| formula | space group | case | functional | remark | specific surface energy [J/m²] |
|---|---|---|---|---|---|
| Mn₃SbAs | P3m1 | (0001) facet | r2SCAN+rVV10 | - | 0.9 |
| AuRb | Fm3̄m | (311) facet | r2SCAN | - | 0.2 |
| FeMn₂Ge | I4̄m2 | (112) facet | r2SCAN | - | 1.5 |
| AsSeS | C2/m | (201̄) facet | r2SCAN+rVV10 | perhaps lowered by a distortion | 0.2 |
| ZnHgMg₂Te₄ | I4̄ | (110) facet | r2SCAN+rVV10 | - | 0.4 |
| Pd₇B₃ | P6₃mc | (0001) facet | r2SCAN | - | 1.6 |
| Au₂Bi₂YEuCeCaO₁₂ | P1 | (001) facet | r2SCAN | - | 0.8 |
| RuCo₃Y₂ | R3̄m | (022̄1) facet | r2SCAN | - | 1.7 |
| PtCsFrSb₂ | Cmcm | (110) facet | r2SCAN+rVV10 | - | 0.3 |
| Pb₂Mg₃Na₂ | P4₂/mcm | (111) facet | r2SCAN | - | 0.4 |
| BeMgTe₂ | I4̄2d | (110) facet | r2SCAN+rVV10 | - | 0.5 |
| Co₂MnB₂ | Cmmm | (131) facet | r2SCAN | - | 1.9 |
| V2Fe4BeSi | P4/mmm | (101) surface, no spin | r2SCAN | - | 3.8 |
| Cr2MoO7 | Cm | (100) surface | r2SCAN | - | 0.4 |
| Pt₃V | Pm3̄m | (111) facet | r2SCAN | - | 1.9 |
| MgGeBi₂ | I4̄2d | (100) facet | r2SCAN+rVV10 | - | 0.5 |
| BiCa₂O₄ | Pbam | (111) facet | r2SCAN | - | 0.7 |
| Al₃Ni₂Mn | P3̄m1 | (112̄0) facet | r2SCAN | - | 1.6 |
| Zn₄Ge₅As₆Te | F4̄3m | (331) facet | r2SCAN | - | 0.7 |
| ScAlO3 | Cmcm | (132) surface | r2SCAN | - | 1.4 |
| Ni₉ZrHf₂ | R3̄m | (022̄1) facet, spin-restricted | r2SCAN | - | 2.4 |
| Cr₂₂Cd₇S₄₀ | C2 | (100) facet | r2SCAN | may be polar | 0.8 |
| W₄HfC₅ | P6₃/mmc | (101̄0) facet | r2SCAN | - | 3.3 |
| Fe₅Mn₅Si₆ | Amm2 | (001) facet | r2SCAN | - | 2.0 |